Computed values

According to r2SCAN, cubic Co1 Ga1 Os1 Ti1 in F-43m (in the TiFeCoGa lattice) has a lowest zone-centre optic mode frequency (negative when imaginary) of 257.4 1/cm.

At the r2SCAN level, triclinic ordered Cd0.5Zn0.5SiSb0.5P1.5 in P1 (at a pressure of 8 GPa) shows a lowest zone-centre optic mode frequency (negative when imaginary) of 60.29 1/cm.